## HfZrS6 (Pm)
r2SCAN+rVV10 results
lattice thermal conductivity along the most conductive direction at 300 K (dispersion-corrected r2SCAN): 21.6 W/m·K

## GeSiTe3 (P-31m)
r2SCAN+rVV10 results
remark: without scattering by electrons; metallic, and in good metals electrons carry most of the heat; the lattice part leaves out scattering by electrons, so may be too high
lattice thermal conductivity along the most conductive direction at 300 K (dispersion-corrected r2SCAN): 3.0 W/m·K

## TiS3 (P21/m)
r2SCAN+D4 results
lattice thermal conductivity along the most conductive direction at 300 K (dispersion-corrected r2SCAN): 16.6 W/m·K

## Hf2Se3S3 (Pm)
r2SCAN+D4 results
lattice thermal conductivity along the most conductive direction at 300 K (dispersion-corrected r2SCAN): 16.5 W/m·K

## VHgLiO4 (P-421m)
r2SCAN+rVV10 results
lattice thermal conductivity along the most conductive direction at 300 K (dispersion-corrected r2SCAN): 3.6 W/m·K

## SiAsS (P-1)
r2SCAN+D4 results
lattice thermal conductivity along the most conductive direction at 300 K (dispersion-corrected r2SCAN): 19.5 W/m·K